Simulation summary

The Mo impurity on the (110) surface of cubic tungsten [Im-3m, #229] (Mo atom adsorbed at the step, Mo–Mo spacing 8.2 Å along it, steps running along [1-11] between 11.6 Å terraces on non-reconstructed vicinal (5 4 -1)) was studied in DFT-PBEsol, where its μ(Mo) equals 0.0 μ_B.